crystal	system	theory	remark	result
otherwise Cl-covered Si(001)-2×1	reaction Si2H6(g) → SiH3* + SiH3* (dissociative adsorption) at the two atoms of one dimer (bare Si and bare Si), 2.36 nm² cell	transition-state theory on r²SCAN+rVV10	this method missed its lab check on barriers	common logarithm of the barrier-crossing frequency per free site, in s⁻¹, from the gas at 1 Torr and 400 °C 2.2; common logarithm of the barrier-crossing frequency per free site, in s⁻¹, from the gas at 1 Torr and 600 °C 2.1; common logarithm of the barrier-crossing frequency per free site, in s⁻¹, from the gas at 1 Torr and 800 °C 2.1; common logarithm of the barrier-crossing frequency per free site, in s⁻¹, from the gas at 1 Torr and 1000 °C 2.1; log10 of the rate constant in s⁻¹ from the adsorbed state at 400 °C 8.4; log10 of the rate constant in s⁻¹ from the adsorbed state at 600 °C 9.2
α-cristobalite SiO2(101) with 4.9 F per nm²	etch step (*O)3SiF + HF(g) → (*O)2SiF2 + *OH (HF breaking the Si-O back bond), 1.63 nm² cell	transition-state theory on rev-vdW-DF2//r²SCAN+rVV10	r2SCAN+rVV10 missed its lab check on barriers	log10 of the elementary-step rate per free surface site in s⁻¹ from the gas at p = 1 Torr and T = 25 °C -12.3; log10 of the elementary-step rate per free surface site in s⁻¹ from the gas at p = 1 Torr and T = 250 °C -6.0; log10 of the elementary-step rate per free surface site in s⁻¹ from the gas at p = 1 Torr and T = 600 °C -2.5; log10 of the rate constant in s⁻¹ for reaction from the adsorbed state at 25 °C -5.4